Computed values

* non-crystalline Al2O3 carrying 7.2 OH per nm² of surface, Cl atom (bonded to Sn; Cl-Sn 2.34 Å; one of 2 alike) of intact adsorbed SnCl4, coverage 0.90 × 10¹⁴ cm⁻²: r2SCAN+rVV10 (remark: one small patch, and a learned potential made the glass; the surface is metastable, as it has a lower form) height above the adsorbate-free surface's top heavy atom 2.3 Å
* hydroxylated monoclinic HfO2(-111), with 2.3 terminal OH and 2.3 bridging OH per nm², Cl atom (bonded to Ta, and to Hf of the surface; Cl-Ta 2.53 Å, Cl-surface Hf 2.89 Å) of intact adsorbed TaCl5, coverage 0.76 per nm²: r2SCAN+rVV10 (remark: a bond of the surface opens) height above the adsorbate-free surface's top heavy atom 0.7 Å
* Ir(111), with a quarter layer of O in fcc hollows (2×2), Hf atom (in HfI3; bonded to 3 I, and to 2 O and 2 Ir of the surface) of reacted HfI4 (split into HfI3 (on Ir and O) and I (on Ir)), coverage 0.98 per nm²: r2SCAN+rVV10 (remark: other products may be lower) height above the adsorbate-free surface's top heavy atom 1.4 Å
* pristine molybdenum (110) substrate, F atom (bonded to Mo, and to Mo of the surface; F-Mo 2.14 Å, F-surface Mo 2.03 Å; one of 2 alike) of intact adsorbed MoF6, coverage 0.89 × 10¹⁴ cm⁻²: r2SCAN+rVV10 (remark: at best metastable, as a reacted form is lower) height above the adsorbate-free surface's top heavy atom 2.1 Å
* Si0.5Ge0.5(100)-(2×1) slab whose dimer atoms each carry one H, F atom (in F4S, which has no bond to the surface; bonded to S; F-S 1.56 Å; one of 2 alike) of reacted SF6 (split into F4S (with no bond to the surface) and 2 × F (on Si)), coverage 0.82 × 10¹⁴ cm⁻²: r2SCAN+rVV10 (remark: one random arrangement of the alloy; other products may be lower) height above the adsorbate-free surface's top heavy atom 3.8 Å
* amorphous Si3N4 with NH2 and NH surface densities of 4.3 and 4.3 nm⁻², respectively, F atom (in F5Mo; bonded to Mo; F-Mo 1.88 Å; one of 4 alike) of reacted MoF6 (split into F5Mo (on N) and F (on Si)), coverage 0.86 × 10¹⁴ cm⁻²: r2SCAN+rVV10 (remark: one small patch, and a learned potential made the glass; the surface is metastable, as it has a lower form; other products may be lower) height above the adsorbate-free surface's top heavy atom 0.7 Å
* bare (110) face of InP, Xe atom (no bond to the surface) of reacted XeF2 (split into Xe (with no bond to the surface), F (on P) and F (on In)), coverage 0.68 × 10¹⁴ cm⁻²: r2SCAN+rVV10 (remark: other products may be lower) height above the adsorbate-free surface's top heavy atom 2.2 Å
* clean Si(100)-p(2×2) surface with asymmetric dimers, O atom (bonded to C; O-C 1.18 Å) of intact adsorbed Co(CO)3(NO), coverage 0.85 × 10¹⁴ cm⁻²: r2SCAN+rVV10 height above the adsorbate-free surface's top heavy atom 1.9 Å
* clean (111) facet of bixbyite-structured In2O3, Cl atom (in Cl3Hf; bonded to Hf; Cl-Hf 2.32 Å) of the adsorbed product of the step HfCl4 → HfCl3* + Cl*, coverage 0.56 × 10¹⁴ cm⁻²: r2SCAN+rVV10 (remark: the product may have lower forms) height above the adsorbate-free surface's top heavy atom 3.0 Å
* bare (010) face of beta-Ga2O3, C atom (in C5HF6O2; bonded to 3 F and C; C-F 1.31 to 1.42 Å, C-C 1.57 Å) of reacted hexafluoroacetylacetone (enol) (split into C5HF6O2 (on Ga and O) and H (on O)), coverage 0.73 × 10¹⁴ cm⁻²: r2SCAN+rVV10 (remark: the surface is metastable, as it has a lower form; other products may be lower) height above the adsorbate-free surface's top heavy atom 2.7 Å
* pristine (010) facet of Pnma NiSi (smallest lattice constant b), F atom (in C4F5; bonded to C; F-C 1.40 Å) of reacted hexafluorobutadiene (split into C4F5 (on Ni and Si) and F (on Si)), coverage 0.89 × 10¹⁴ cm⁻²: r2SCAN+rVV10 (remark: the thin slab distorts; the surface is metastable, as it has a lower form; other products may be lower) height above the adsorbate-free surface's top heavy atom 2.8 Å
* bare TiN(100), F atom (in C4F6; bonded to C; F-C 1.35 Å; one of 2 alike) of reacted octafluorocyclobutane (split into C4F6 (on Ti) and 2 × F (on Ti)), coverage 0.86 per nm²: r2SCAN+rVV10 (remark: other products may be lower) height above the adsorbate-free surface's top heavy atom 4.2 Å
* bare (110) face of NiAl, Xe atom (no bond to the surface) of reacted XeF2 (split into Xe (with no bond to the surface) and 2 × F (on Al)), coverage 1.08 × 10¹⁴ cm⁻²: r2SCAN+rVV10 (remark: other products may be lower) height above the adsorbate-free surface's top heavy atom 3.8 Å
* non-crystalline SiO2 carrying 4.1 OH per nm² of surface, N atom (in C16H41HfN4; bonded to 2 C and Hf; N-C 1.46 Å, N-Hf 2.01 Å) of reacted Hf(NEt2)4 (turned into C16H41HfN4 (with H from the slab, on O)), coverage 0.34 × 10¹⁴ cm⁻²: r2SCAN+rVV10 (remark: one small patch, and a learned potential made the glass; the surface is metastable, as it has a lower form; other products may be lower) height above the adsorbate-free surface's top heavy atom 2.2 Å
* pristine aluminum (111) substrate, Mo atom (bonded to 2 O and 2 Cl, and to 2 Al of the surface) of intact adsorbed MoO2Cl2, coverage 0.91 × 10¹⁴ cm⁻²: r2SCAN+rVV10 (remark: partly dissociated, with a bond stretched by over 18%; at best metastable, as a reacted form is lower) height above the adsorbate-free surface's top heavy atom 2.0 Å
* pristine tungsten (110) substrate, F atom (bonded to Si, and to W of the surface; F-Si 1.84 Å, F-surface W 2.12 Å; one of 2 alike) of intact adsorbed SiF4, coverage 0.88 × 10¹⁴ cm⁻²: r2SCAN+rVV10 (remark: partly dissociated, with a bond stretched by over 18%; at best metastable, as a reacted form is lower) height above the adsorbate-free surface's top heavy atom 2.2 Å